DFT results

When CaMgSi2Ge in Pm, monoclinic is calculated with PET-OMAD-S (machine-learned potential), the compression modulus is 48 GPa. We ran OFR2 on Cu3AsS4 in P-43m, cubic and found that its density of electronic states g(E) within roughly 0.2 eV on either side of the Fermi level is 0.312 states/eV per atom. When ordered LiBa0.5Sr0.5P in P-3m1, trigonal is calculated with PBEsol, the compression modulus is 45 GPa. When the calcium phosphide CaP3 in C2/m, monoclinic is calculated with PBEsol, the frequency of the lowest Γ-point optical mode (negative values denote imaginary frequencies) is 56.48 cm^-1. We ran PBEsol on Sr2SiSe5 in Cm (on the lattice of Ba2SiSe5) and found that its nearest-neighbor distance averaged over all atoms is 2.510 Å and its ⟨d⟩ from the Sr site to its 10 NNs is 3.433 Å. We ran HSE06 on YRu2GeSi in I4mm, tetragonal ((001) in-plane biaxial strain of +3%, no out-of-plane cell relaxation) and found that its calculated band gap is 0.0 eV. When ordered Cd0.5Zn0.5Se0.5Te0.5 in Cc, monoclinic is calculated with TPSSh, the calculated band gap is 1.6 eV. When CsSrCO3F in P-6m2 (+1.5% biaxial strain in the (11-20) plane, other dimensions held) is calculated with r2SCAN+D3(BJ)-ATM (remark: without LO-TO splitting), the maximum zone-center phonon frequency (no LO-TO splitting) is 1445 cm^-1.